Computed values

Formula, Space group, System, Method, Remark, Result
In₂SSe₂, -, "selenium-site tellurium (Te_Se) (site 1 of 2) in a sheet, 1 out of 8", HISS, -, EA 4.31 eV
FeCr2O4, Cmcm, "neutral O vacancy (next to 3 Cr and 2 Fe), 42-atom cell, from the pure elements", r2SCAN, doubtful: it includes the strain energy of another functional's geometry, ΔE_f 4.41 eV
(110)-oriented Ti₃In surface, Fm3̄m, 6.9 Å thick layer, HSE06, doubtful: the cell's symmetry or starting geometry may have kept it from a lower structure, net magnetic moment μ 0.98 μB/atom
MgY₂In₉, P4/mmm, "neutral yttrium-on-indium antisite (Y_In) (site 1 of 4), 24-site supercell", WC, -, average DOS within approximately ±0.4 eV of the Fermi level 0.506 states/eV per atom
(001)-oriented Pt₈PdAl₂ surface, C2/m, 11.9 Å thick layer, r2SCAN, -, average DOS within approximately ±0.2 eV of the Fermi level 0.786 states/eV per atom
ScPd₆Sn₂, P6̄2m, -, r2SCAN, -, formation energy per atom -0.62 eV per atom
SnGeSb4Te8, Pm, "sheet, 2 layers", LDA, -, calculated E_g 0.00 eV
MgLa₂GeO₆, R3̄, "lanthanum-site tungsten (W_La), 1 out of 6", SOGGA11-X, -, calculated gap between the highest occupied and lowest unoccupied levels 4.971 eV; total spin moment per cell 3 μB; largest atomic spin magnetic moment 2.308 μB
(010)-oriented Y₂Zr₂O₇ surface, C2/m, 9.4 Å thick layer, HSE06, -, specific surface energy 1.25 J/m2
(101̄0)-oriented Y₂HfN₃ surface, P3̄m1, 8.6 Å thick layer, HSE06, doubtful: it includes the strain energy of another functional's geometry, specific surface energy 2.29 J/m2
Al7P6Sb, R3, "neutral P interstitial, 56-atom cell", HSE06, -, calculated largest energy gap near the Fermi level 0.828 eV; calculated gap between the highest occupied and lowest unoccupied levels 0.000 eV
Hf₃Ta₃Zr₂V, R3, -, PET-OMat-S (machine-learned potential), -, mean atomic volume 20.1 Å³/atom